DFT results

| formula | space group | case | theory | mean outward relaxation of the nearest neighbours around the defect [Å] | maximum host-atom displacement [Å] |
|---|---|---|---|---|---|
| InAl3B2P6 | P3m1 | neutral vacancy on the Al sublattice (V_Al) (site 2 of 3), 36-atom cell | r2SCAN | -0.246 | 0.261 |